{"compound": "RbDyO2", "space_group": "R-3m", "system": "T = 300 K", "method": "r²SCAN", "median speed of heat-carrying phonons along the lowest-κ direction [km s⁻¹]": 1.6, "median phonon scattering time for heat-carrying modes in the direction of poorest heat conduction [ps]": 12}
{"compound": "Sr2ScAlS5", "space_group": "Cmc21", "system": "T = 300 K", "method": "r²SCAN", "median speed of heat-carrying phonons along the lowest-κ direction [km s⁻¹]": 2.3, "median phonon scattering time for heat-carrying modes in the direction of poorest heat conduction [ps]": 18}
{"compound": "MnRh2Te2Se2", "space_group": "C2/m", "system": "T = 600 K", "method": "r²SCAN", "median speed of heat-carrying phonons along the lowest-κ direction [km s⁻¹]": 1.0, "median phonon scattering time for heat-carrying modes in the direction of poorest heat conduction [ps]": 4.4}
{"compound": "orthorhombic germanium disulfide", "system": "T = 600 K", "method": "r2SCAN+rVV10", "median vg (heat carriers, highest-κ direction) [km s⁻¹]": 1.3, "median heat-carrier lifetime in the most thermally conductive direction [ps]": 1.7}
{"compound": "BaNiTeO6", "space_group": "P312", "system": "T = 600 K", "method": "r2SCAN+U", "median vg (heat carriers, highest-κ direction) [km s⁻¹]": 2.0, "median heat-carrier lifetime in the most thermally conductive direction [ps]": 4.4}
{"compound": "ZnWN2", "space_group": "P63mc", "system": "at 600 K", "method": "r²SCAN", "median vg (heat carriers, highest-κ direction) [km s⁻¹]": 2.6, "median heat-carrier lifetime in the most thermally conductive direction [ps]": 4.6}
{"compound": "CoRhAsO6", "space_group": "P-31c", "system": "at 300 K", "method": "r2SCAN+U", "median speed of heat-carrying phonons along the lowest-κ direction [km s⁻¹]": 2.3, "median phonon scattering time for heat-carrying modes in the direction of poorest heat conduction [ps]": 16}
{"compound": "MgV2O6", "space_group": "C2/c", "system": "at 300 K", "method": "r²SCAN", "median vg (heat carriers, highest-κ direction) [km s⁻¹]": 2.8, "median heat-carrier lifetime in the most thermally conductive direction [ps]": 1.9}